DFT results

Formula & Symmetry & System & Method & Result \\
\hline
tetragonal PbTiO3 & P4mm & Ga on Pb's site & DD-RSH-CAM & distance from the Ga atom to its nearest neighbour, O (charge +1) 1.86 Å; displacement of the Ga atom from the lattice site (charge +1) 1.20 Å; distance from the Ga atom to its nearest neighbour, O (charge -1) 2.36 Å; displacement of the Ga atom from the lattice site (charge -1) 0.16 Å \\
LiNbO3-type LiTaO$_{3}$ & - & gallium at the tantalum position (GaTa) & DD-RSH-CAM & distance from the Ga atom to its nearest neighbour, O (charge +4) 1.78 Å; displacement of the Ga atom from the lattice site (charge +4) 1.61 Å; distance from the Ga atom to its nearest neighbour, O (charge +3) 1.79 Å; displacement of the Ga atom from the lattice site (charge +3) 1.52 Å; distance from the Ga atom to its nearest neighbour, O (charge +1) 1.82 Å; displacement of the Ga atom from the lattice site (charge +1) 0.56 Å \\
ferroelectric LiNbO$_{3}$ & R3c & gallium at the niobium position (GaNb) & DFT (r2SCAN) & distance from the Ga atom to its nearest neighbour, O (charge +4) 1.76 Å; displacement of the Ga atom from the lattice site (charge +4) 1.18 Å; distance from the Ga atom to its nearest neighbour, O (charge +3) 1.78 Å; displacement of the Ga atom from the lattice site (charge +3) 0.93 Å; distance from the Ga atom to its nearest neighbour, O (charge +2) 1.81 Å; displacement of the Ga atom from the lattice site (charge +2) 0.66 Å \\